DFT results

Ni2VZn(110) slab (P4/mmm), thickness t = 5.4 Å
functional: HSE06
density of states within about 0.2 eV of the Fermi energy: 0.480 states/eV per atom

AlC4TiV2(010) slab (C2/m), thickness t = 5.9 Å
functional: PBEsol
density of states within about 0.2 eV of the Fermi energy: 0.421 states/eV per atom

IrNi5 (P-62m), (10-10) surface, 11.3 Å film
functional: r2SCAN
density of states within about 0.2 eV of the Fermi energy: 1.123 states/eV per atom
spin polarization around the Fermi energy: -71.46 %
maximum local spin moment: 0.952 μB

Mo8Ti (C2/m)
functional: HSE06
density of states within about 0.2 eV of the Fermi energy: 0.423 states/eV per atom

Pt4Ru5 (I4/mmm)
functional: LDA
density of states within about 0.2 eV of the Fermi energy: 0.909 states/eV per atom

HfIn4Pd5 (P4/mmm)
functional: r2SCAN
density of states within about 0.2 eV of the Fermi energy: 0.331 states/eV per atom

V2MoFe (Fm-3m), (110) surface, 6.2 Å film
functional: HISS+SOC
density of states within about 0.2 eV of the Fermi energy: 0.574 states/eV per atom

Co2Ga4IrNi(11-20) slab (R-3m), thickness t = 6.2 Å
functional: HSE06
density of states within about 0.2 eV of the Fermi energy: 0.271 states/eV per atom
spin polarization around the Fermi energy: 9.51 %
maximum local spin moment: 1.853 μB

AgGeNiSr(100) slab (P4/nmm), thickness t = 5.9 Å
functional: r2SCAN
density of states within about 0.2 eV of the Fermi energy: 0.325 states/eV per atom

FeIrRhSc (F-43m)
functional: PBEsol+SOC
density of states within about 0.2 eV of the Fermi energy: 0.661 states/eV per atom
maximum local spin moment: 3.180 μB
maximum absolute site-resolved orbital moment m_orb: 0.102 μB

CMoTi, (110) film, ≈8-Å-thick layer
functional: r2SCAN
density of states within about 0.2 eV of the Fermi energy: 0.595 states/eV per atom

AsS4Ti (P2/m), sheet, 2 layers thick
functional: HSE06+D3(BJ)
density of states within about 0.2 eV of the Fermi energy: 0.210 states/eV per atom

O2TeU2 (I4/mmm)
functional: HSE06
remark: doubtful
density of states within about 0.2 eV of the Fermi energy: 0.199 states/eV per atom
spin polarization around the Fermi energy: 99.99 %

Ca2SrZn3(101) slab (P4/mmm), thickness t = 10.5 Å
functional: r2SCAN
density of states within about 0.2 eV of the Fermi energy: 0.543 states/eV per atom

Br6MgSc2 (C2/m), sheet, 3 layers thick
functional: N12
density of states within about 0.2 eV of the Fermi energy: 0.682 states/eV per atom

Ni5Si (Pmmn), (001) surface, 9.8 Å film
functional: WC
density of states within about 0.2 eV of the Fermi energy: 1.257 states/eV per atom
spin polarization around the Fermi energy: -38.82 %
maximum local spin moment: 0.353 μB

Co2Sc3Si4(010) slab (C2/m), thickness t = 3.9 Å
functional: r2SCAN
density of states within about 0.2 eV of the Fermi energy: 0.724 states/eV per atom

ScVB4, (11-20) film, about 8 Å thick, with Ti for the outermost Sc
functional: MS1
density of states within about 0.2 eV of the Fermi energy: 0.449 states/eV per atom

Al8CuRu3(010) slab (Immm), thickness t = 12.5 Å
functional: HISS
density of states within about 0.2 eV of the Fermi energy: 0.137 states/eV per atom

NbW2 (Cmmm), (100) surface, 9.5 Å film
functional: PBEsol
density of states within about 0.2 eV of the Fermi energy: 0.880 states/eV per atom

CuGeSiTi (P4/nmm)
functional: LDA
density of states within about 0.2 eV of the Fermi energy: 0.512 states/eV per atom

Al5CoCu4 (C2/m)
functional: HISS
density of states within about 0.2 eV of the Fermi energy: 0.235 states/eV per atom

Pt2NiZn (I4/mmm), (100) surface, 5.8 Å film
functional: AM05
density of states within about 0.2 eV of the Fermi energy: 1.085 states/eV per atom
spin polarization around the Fermi energy: -37.40 %
maximum local spin moment: 0.606 μB

Cu4Pd4Pt(110) slab (I4/mmm), thickness t = 11.4 Å
functional: PBEsol
density of states within about 0.2 eV of the Fermi energy: 0.874 states/eV per atom

Au6Cu5In, (001) film, parent-cubic {110} orientation, thickness of about 13 Å, with replacement of the outermost gold by platinum
functional: PBEsol
density of states within about 0.2 eV of the Fermi energy: 0.355 states/eV per atom

AlFeRuTi(110) slab (F-43m), thickness t = 8.4 Å
functional: LDA
density of states within about 0.2 eV of the Fermi energy: 0.926 states/eV per atom
spin polarization around the Fermi energy: -36.40 %
maximum local spin moment: 1.796 μB

Ti3Cu2 (I4/mmm), (110) surface, 8.7 Å film
functional: PBEsol
density of states within about 0.2 eV of the Fermi energy: 1.018 states/eV per atom

Te3TiZr(100) slab (P2_1/m), thickness t = 13.5 Å
functional: r2SCAN
density of states within about 0.2 eV of the Fermi energy: 0.761 states/eV per atom

Gd2AgZn (P4/mmm)
functional: N12
density of states within about 0.2 eV of the Fermi energy: 2.157 states/eV per atom
avg. Fermi velocity vF: 1.143 10⁵ m/s
spin polarization around the Fermi energy: -67.30 %
maximum local spin moment: 6.607 μB

Co5Fe2Ti(100) slab (I4/mmm), thickness t = 9.6 Å
functional: optPBE-vdW
remark: doubtful
density of states within about 0.2 eV of the Fermi energy: 1.194 states/eV per atom
spin polarization around the Fermi energy: -57.16 %
maximum local spin moment: 2.840 μB

AsSTh(101) slab (P4/nmm), thickness t = 10.7 Å
functional: r2SCAN+D4
remark: doubtful
density of states within about 0.2 eV of the Fermi energy: 0.260 states/eV per atom

Ga2La3Ni4 (C2/m)
functional: HSE06
density of states within about 0.2 eV of the Fermi energy: 0.561 states/eV per atom